Task: estimate the r²SCAN result for Ca3La3Ni4 (space group Amm2).
Answer: average Bader charge of La 0.96 e and average Bader charge of Ni -1.46 e

Q: What does r2SCAN+rVV10 give for rhombohedral TlLaIn₂Cl₆ (space group R3)?
A: The average Bader charge of Tl is 0.74 e, the average Bader charge of La is 2.10 e, the average Bader charge of In is 0.80 e and the average Bader charge of Cl is -0.74 e.